DFT results

compound & space group & system & theory & remark & result \\
\hline
MnFeCo3Pt3 & Pmmm & - & PET-OMat-S (machine-learned potential) & without LO-TO splitting & highest Γ-point phonon frequency 249 cm-1 \\
LaMn₂PbO₆ & R32 & - & PBE+U & - & atomic volume 12.2 A^3/atom \\
SnSi2 & I4/mmm & - & PW91 & - & DOS within ~0.2 eV of EF 0.472 states/eV per atom; average Fermi velocity 11.68 10⁵ m/s; energy per atom referenced to the I41/amd structure 118.7 meV/atom \\
Sc₃RuC₄ & Immm & (001) in-plane biaxial strain of -3%, no out-of-plane cell relaxation & PBEsol & - & calculated band gap 0.00 eV \\